Simulation summary

HISS + one-dimensional multiphonon theory with HSE06 coupling predicts that the vacancy-N pair (VO–NO) in monoclinic gallium oxide (at O sites with 4 Ga neighbors (average 2.01 Å) and 3 Ga neighbors (average 1.87 Å), spin moment 1 μB in the 0 charge state and 0 μB in the -1 charge state, with the 0 charge state in a metastable structure) (remark: one charge is never the lowest (negative U); such values missed their lab check badly, and real capture can be far faster) has an electron capture cross-section σn at 300 K via direct multiphonon emission, defect charge q = 0 before capture of 5.8e-15 cm².